Calculated properties

When the monoclinic Ba2SrIn2As4(010) surface (C2/m, monoclinic) (6.5 Å film) is calculated with LDA, the ionization energy is 3.16 eV.
We ran r2SCAN+D3(BJ) on the (001) surface of SrCa2Te3 (Immm) (6.8 Å film) and found that its ionization energy is 4.18 eV.